Crystal & Theory & Energy per unit interface area [J/m^2] \\
\hline
Mg2Cu on diamond(001) & r²SCAN & 3.77 \\
WC on top of GaN(10-10) & r²SCAN & 3.32 \\
C$_{49}$-TiSi$_{2}$ on top of Si(110), with segregated Cl & r²SCAN & 0.93 \\
Ti$_{3}$Cu$_{4}$ on top of 3C-SiC(001) & r²SCAN & 0.41 \\
NbGa$_{3}$ on top of GaN(10-10) & r²SCAN & 1.74 \\
Ta$_{2}$C on top of AlN(000-1) & r²SCAN & 1.83 \\
TaC on top of GaAs(001) & r²SCAN & 1.44 \\
BePd on top of AlGaN$_{2}$(000-1) & r²SCAN & 0.33 \\
YGa$_{6}$ on top of InAs(001) & r²SCAN & 0.06 \\
AgZn on top of 4H-SiC(0001) & r²SCAN & 1.74 \\
La$_{3}$Se$_{4}$ on top of c-BN(110) & r²SCAN & 3.12 \\
Nb3Au on Ga2AsP(110) & r²SCAN & 0.62 \\
ZrGe on top of 3C-SiC(001) & r²SCAN & 1.81 \\
Na on AlN(10-10) & r²SCAN & 1.77 \\
VSi$_{2}$ on top of 3C-SiC(110) & r²SCAN & 2.65 \\
CaGe on top of AlGaAs$_{2}$(001) & r²SCAN & -0.32 \\
In on AlAs(001) & r²SCAN & 0.39 \\
LaRu$_{2}$ on top of AlP(110) & r²SCAN & -1.04 \\
TiB on top of β-Ga$_{2}$O$_{3}$(010) & r²SCAN & -0.65 \\
Ta$_{2}$Co on top of GaP(001) & r²SCAN & 0.63 \\
α-FeSi2 on Si(111), with segregated Mg & r²SCAN & 1.25 \\
ErSi on top of AlAs(001) & r²SCAN & -0.34 \\
TiB on GaP(001) & r²SCAN & 1.06 \\
CoSi$_{2}$ on top of InGaP$_{2}$(110) & r²SCAN & 1.43 \\